First-principles data

According to LAK, CrGe4 [#229] has a net magnetization of 0.48 Bohr magnetons per atom.